DFT results

Calculations on CaAlSn in P6₃/mmc with r2SCAN yield a mass density of 3.96 g/cc, an E_hull (compound itself excluded from the hull) of 8 meV atom⁻¹, a crystal binding energy relative to isolated atoms of 3.47 eV atom⁻¹ and a N(EF) of 0.11 per eV per atom.

Calculations on KCrVO₆ in P2₁ with r2SCAN+rVV10 yield a modulus of elasticity in shear of 19.8 GPa and a Young's modulus of elasticity of 50.7 GPa.